Simulation summary

MEAM (force field) run on tetragonal Ni3Co4Mn (P-4m2, tetragonal), +1% strain applied along the [001] axis finished: energy relative to the unstrained cell = 0.541 meV/atom, uniaxial stress, positive in tension = 1.558 GPa
MACE-MPA-0+D3(BJ) (machine-learned potential) run on rhombohedral Zn2CdMgO4 (R3m, rhombohedral), +0.75% biaxial strain parallel to (11-20) finished: energy relative to the unstrained cell = 0.866 meV/atom, mean in-plane stress, positive in tension = 1.417 GPa
optB88-vdW run on cubic TiSrO3, -2% strain applied along the [001] axis finished: energy relative to the unstrained cell = 4.596 meV/atom, uniaxial stress, positive in tension = -6.238 GPa
DFT (PBEsol) run on HgSbSeS2, atomically thin sheet, biaxial in-plane strain ε = +0.8% finished: energy relative to the unstrained cell = 0.437 meV/atom, mean in-plane stress, positive in tension = 0.282 N/m
DFT (PBE) run on hexagonal AgLa3SiS7 (P6_3, hexagonal), -0.5% biaxial strain parallel to (0001) finished: energy relative to the unstrained cell = 0.412 meV/atom, mean in-plane stress, positive in tension = -0.507 GPa
PET-OMAD-S (machine-learned potential) run on tetragonal Al2PAs (P-4m2, tetragonal), shear strain of +4.5% between the [100] and [001] directions finished: energy relative to the unstrained cell = 7.037 meV/atom, shear stress = 2.300 GPa
PET-MAD-S 1.6 (machine-learned potential) run on TaSe2, atomically thin sheet, uniaxial strain ε_yy = +1%, y in-plane and ⊥ shortest lattice vector finished: energy relative to the unstrained cell = 0.780 meV/atom, uniaxial stress, positive in tension = 0.703 N/m
PBE+D3(BJ) run on hexagonal La2O3 (P-3m1, trigonal), (0001) in-plane biaxial strain of +3%, no out-of-plane cell relaxation finished: energy relative to the unstrained cell = 27.76 meV/atom, mean in-plane stress, positive in tension = 8.415 GPa
PET-OMAD-S (machine-learned potential) run on BiSnSbTe4, atomically thin sheet, biaxial in-plane strain ε = +3% finished: energy relative to the unstrained cell = 9.389 meV/atom, mean in-plane stress, positive in tension = 2.067 N/m
DFT (PBE) run on Zn2TeSe (P-4m2), +1% biaxial strain in the (100) plane, other dimensions held finished: energy relative to the unstrained cell = 1.886 meV/atom, mean in-plane stress, positive in tension = 1.116 GPa
PET-OMAD-S (machine-learned potential) run on hexagonal HfCdRb2Se4 (P-6m2, hexagonal), +0.75% biaxial strain parallel to (0001) finished: energy relative to the unstrained cell = 0.709 meV/atom, mean in-plane stress, positive in tension = 0.452 GPa
DFT (PBE) run on rhombohedral Al6GaAs6Sb (R3m, rhombohedral), (0001) in-plane biaxial strain of -1.5%, no out-of-plane cell relaxation finished: energy relative to the unstrained cell = 5.664 meV/atom, mean in-plane stress, positive in tension = -2.514 GPa
PET-OMat-S (machine-learned potential) run on W2MoO9 (Cmmm), -1% uniaxial strain along [100] finished: energy relative to the unstrained cell = 1.649 meV/atom, uniaxial stress, positive in tension = -3.433 GPa
PET-OMat-S+D3(BJ) (machine-learned potential) run on Ba4CaO5 (I4/mmm), +1.6% biaxial strain in the (100) plane, other dimensions held finished: energy relative to the unstrained cell = 4.960 meV/atom, mean in-plane stress, positive in tension = 2.295 GPa
MACE-MPA-0 (machine-learned potential) run on Pt2NiGe2 (Amm2), +1% uniaxial strain along [100], other dimensions held finished: energy relative to the unstrained cell = 1.241 meV/atom, uniaxial stress, positive in tension = 2.529 GPa
SevenNet-l3i5 (machine-learned potential) run on rhombohedral TiFe2PbO6 (R3, rhombohedral), -0.5% biaxial strain parallel to (0001) finished: energy relative to the unstrained cell = 0.536 meV/atom, mean in-plane stress, positive in tension = -1.437 GPa
DFT (PBEsol) run on orthorhombic Cu3LaBa2O7, -2% biaxial strain parallel to (001) (remark: doubtful) finished: energy relative to the unstrained cell = 10.60 meV/atom, mean in-plane stress, positive in tension = -6.088 GPa
MACE-MPA-0 (machine-learned potential) run on tetragonal Ba6SiGeO10 (I-42m, tetragonal), (110) in-plane biaxial strain of +1%, no out-of-plane cell relaxation finished: energy relative to the unstrained cell = 1.749 meV/atom, mean in-plane stress, positive in tension = 1.526 GPa
DFT (PBEsol) run on SnPbSeTe (P4/mmm), -1.5% uniaxial strain along [001] finished: energy relative to the unstrained cell = 2.996 meV/atom, uniaxial stress, positive in tension = -2.180 GPa
PET-OMAD-S (machine-learned potential) run on defect chalcopyrite In2ZnSe4, (001) in-plane biaxial strain of +2%, no out-of-plane cell relaxation finished: energy relative to the unstrained cell = 4.577 meV/atom, mean in-plane stress, positive in tension = 1.316 GPa
r2SCAN+D3(BJ)-ATM run on rhombohedral Al2NP (R3m, rhombohedral), uniaxial [1-100] strain of +1.6%, laterally clamped finished: energy relative to the unstrained cell = 2.523 meV/atom, uniaxial stress, positive in tension = 3.358 GPa
DFT (PBE) run on ScGaAl2N4 (Pm), +3.6% shear strain between [001] and [010] finished: energy relative to the unstrained cell = 3.498 meV/atom, shear stress = 2.621 GPa
DFT-LDA run on orthorhombic ZnMg7Ca4 (Amm2, orthorhombic), -1% biaxial strain parallel to (001) (remark: doubtful) finished: energy relative to the unstrained cell = 0.953 meV/atom
r2SCAN meta-GGA run on monoclinic Sn2ZnNa6 (C2/m, monoclinic), (010) in-plane biaxial strain of -2.4%, no out-of-plane cell relaxation finished: energy relative to the unstrained cell = 5.214 meV/atom, mean in-plane stress, positive in tension = -1.222 GPa
EDIP (force field) run on 21R-SiC, +3.6% biaxial strain parallel to (0001) finished: energy relative to the unstrained cell = 40.45 meV/atom, mean in-plane stress, positive in tension = 16.60 GPa
DFT-LDA run on trigonal YLaO3 (P3m1, trigonal), -1.2% strain applied along the [1-100] axis finished: energy relative to the unstrained cell = 0.500 meV/atom, uniaxial stress, positive in tension = -0.952 GPa
Stillinger-Weber (force field) run on trigonal ZnCd2S2Se (P3m1, trigonal), +3.6% strain applied along the [11-20] axis finished: energy relative to the unstrained cell = 9.599 meV/atom, uniaxial stress, positive in tension = 3.505 GPa
r2SCAN meta-GGA run on scheelite-type MoCaO4, -1.5% biaxial strain parallel to (001) finished: energy relative to the unstrained cell = 3.449 meV/atom, mean in-plane stress, positive in tension = -2.929 GPa
DFT (PBEsol) run on orthorhombic NbTaO5 (Pmm2, orthorhombic), shear strain of +1.12% between the [100] and [001] directions finished: energy relative to the unstrained cell = 0.303 meV/atom, shear stress = 0.642 GPa
GFN1-xTB (tight binding) run on HfGeSi4N8 (I-4), +0.5% uniaxial strain along [001] finished: energy relative to the unstrained cell = 0.094 meV/atom, uniaxial stress, positive in tension = 0.540 GPa
MACE-MPA-0 (machine-learned potential) run on MoSSe, sheet, +1% biaxial strain in its plane finished: energy relative to the unstrained cell = 2.898 meV/atom, mean in-plane stress, positive in tension = 1.469 N/m
DFT-LDA run on trigonal Bi4SnTe7 (P-3m1, trigonal), -0.75% biaxial strain parallel to (0001) finished: energy relative to the unstrained cell = 0.808 meV/atom, mean in-plane stress, positive in tension = -0.535 GPa